DFT results

| formula | symmetry | functional | result |
|---|---|---|---|
| ScLiO2 | R-3m | DFT (LDA) | mh* (harmonic average over directions) 1.121 m0 |
| Al2Si2S5O | Cm | SevenNet-0 (machine-learned potential) | volume 18.4 Å³/atom |